Calculated properties

r2SCAN meta-GGA run on V_O + H near the interface of a-HfO2 on a-InGaZnO4, a-InGaZnO4 side of interface 1, d = 2.4 Å (remark: one site in one model; includes a wider rearrangement of the stack; a lower structure may be missing; the passivant doesn't stay bonded at the defect; its depth differs with its charge; not checked against measurements) finished: binding energy (positive if bound) relative to interstitial H 5.8 Å into the amorphous InGaZnO4 (Fermi level at the VBM of amorphous InGaZnO4) = 0.01 eV, binding energy (positive if bound) relative to interstitial H 5.8 Å into the amorphous InGaZnO4 (Fermi level at mid-gap of amorphous InGaZnO4) = 0.01 eV, binding energy (positive if bound) relative to interstitial H 5.8 Å into the amorphous InGaZnO4 (Fermi level at the CBM of amorphous InGaZnO4) = 0.01 eV